{"compound": "(10-10) hexagonal Rb6HgSe4 surface", "space_group": "P63mc", "system": "Rb termination above 2 Rb", "method": "r2SCAN+rVV10", "tensile surface stress averaged over directions [N/m]": 0.0}
{"compound": "VCo3", "space_group": "Pm-3m", "system": "(110) surface, ending in half a plane of Co over VCo", "method": "DFT-r2SCAN", "tensile surface stress averaged over directions [N/m]": 0.8}